Compound & Symmetry & System & experimental value & Method & Remark & Result \\
\hline
NiAs-type ScTe & - & - & density 5.65 g/cm³ (hexagonal, 298 K) & r²SCAN & - & density ρ 5.58 g cm⁻³; crystal binding energy relative to isolated atoms 4.49 eV/atom; D(EF) 0.686 per eV per atom \\
scheelite-type LuVO4 & - & - & - & r2SCAN (on a learned potential's structures, which DFT didn't relax again where its forces were small, with any size correction from that potential's own relaxations) & - & hydrogen interstitial migration energy for three-dimensional diffusion 0.622 eV \\
ZrPd & Cmcm & neutral Pd vacancy & - & r²SCAN & - & net moment change per monovacancy (ΔM_vac) 1.8 μB \\
Sr3HoRhO6 & R-3c & - & - & r²SCAN & - & density ρ 6.69 g cm⁻³; E_compound − E_competing phases -62 meV/atom \\
(100) MgZr3N4 surface & I4/mmm & - & - & r²SCAN & - & WF 2.06 eV \\
MgCdO2 & P3m1 & - & - & a fit to the RPA's screening (on r2SCAN's bands) & - & inverse screening length 1.32 Å⁻¹ \\
(111) Pd5Si2 surface & C2/c & - & - & RPBE & - & ΔE_H (RPBE) -0.17 eV; ΔE_ads(OH) at the RPBE level -0.07 eV; relative adsorption energy Ead(H) − Ead(OH) at the RPBE level -0.09 eV \\
(103) AgCuCdSiTe4 surface & I-4 & - & - & r2SCAN+rVV10 & may be polar & γ_surf 0.50 J/m² \\
Li5Hg2Sn & I4/mmm & - & - & r2SCAN+rVV10 & - & magnetic moment 0.00 μB per atom \\
Ti(CO3)2 & Pa-3 & - & - & HSE06 & - & computed minimum direct band gap 3.83 eV \\
(10-10) Sr3PbI8 surface & P6_3mc & - & - & r²SCAN & - & γ_surf 0.17 J/m² \\
Mg2Pt3In & P4/mmm & - & - & r2SCAN+rVV10 & - & incompressibility 150 GPa \\
Tl4Si5O12 & C2/c & - & - & PBE0 & - & computed band gap 4.84 eV \\
RbTlHfSe3 & P2_1/m & neutral Se vacancy, under selenium-rich conditions & - & r2SCAN+rVV10 & - & ΔEf 3.45 eV \\
Sr2IrNbO6 & C2/m & neutral O vacancy & - & r²SCAN & - & net moment change per monovacancy (ΔM_vac) 0.00 μB \\
Mg3V2O8 & Cmce & - & optical gap 3.85 eV (fundamental absorption boundary, optical absorption) & HSE06 & - & computed band gap 5.10 eV \\
Y2B4C & Immm & - & - & r²SCAN & - & formation energy -0.65 eV/atom \\
(0001) Ac3Pt8In surface & R3m & - & - & RPA, on RPBE's structures & - & RPA adsorption energy of H -0.95 eV; CO adsorption energy (RPA) -2.05 eV; ΔE_H* − ΔE_CO* at the RPA level 1.11 eV \\
SmIrIn & P-62m & - & - & r²SCAN & - & formation energy -0.79 eV/atom \\
(100) Zr3Si2 surface & P4/mbm & - & - & r2SCAN+rVV10 & - & WF 3.71 eV \\
BiTaO4 & Pnna & - & - & r2SCANh & - & formation energy -2.42 eV/atom \\
Ga4SnSb2Se & I-42m & - & - & HSE06+D3 & - & magnetic moment 0.00 μB per atom \\
Zr5Ga6 & Cmmm & - & - & r²SCAN & - & magnetic moment 0.00 μB per atom \\
GaGeS & P-3m1 & - & - & HSE06 & - & computed minimum direct band gap 0.71 eV; computed band gap including spin-orbit coupling 0.60 eV \\
Zr2ZnN & Cmcm & - & - & GGA-PBEsol & - & formation energy -1.15 eV/atom \\
(100) Cu2CdSiSe2S2 surface & C2 & - & - & r2SCAN+rVV10 & may be polar & γ_surf 1.13 J/m² \\
(11-20) In2Bi surface & P6_3/mmc & - & - & r2SCAN+rVV10 & - & γ_surf 0.44 J/m² \\
(100) Ti3B2 surface & P4/mbm & - & - & r²SCAN & - & WF 3.61 eV \\
Bi8Cd16NbSb7O48 & R3 & - & - & r2SCANh & - & magnetic moment 0.00 μB per atom \\
(11-20) InCrO3 surface & R3c & on: cation & - & r²SCAN & - & NH3 adsorption energy (ΔE_ads) at a cationic metal or metalloid center -1.48 eV \\
Mn3Fe & Pmmm & double counting: fixed, kelvin: 600 & - & r2SCAN+DMFT at 600 K with a fixed double counting & - & minimum of the magnetic-ion character at the VBM and at the CBM (DMFT, 0 if gapless or if the gap is set by a wide band) 0.00 % \\
Rb2Ba3I8 & C2/m & - & - & an estimate of Ce³⁺'s light (r2SCAN+U ΔSCF and a learned potential's force constants, scaled to measurement) & - & estimated Ce³⁺ 5d–4f photoluminescence (PL) energy 3.06 eV \\